First-principles data

According to PBEsol on r2SCAN+rVV10 geometries, free-standing GeO$_{2}$(100) (α-PbO$_{2}$-type parent phase, Pbcn, No. 60, thickness of 6 cation layers) (3 adsorbed H$_{2}$O per face per 25 Å² surface unit cell, indices based on a 4.3 × 5.3 × 4.8 Å unit cell) (remark: not checked against measurements) has an energy above the bulk rutile polymorph (P42/mnm) plus free H$_{2}$O at 0 K of -116.3 meV per cation and a bulk energy difference ΔE (parent crystal minus P42/mnm rutile) of 98.0 meV per cation.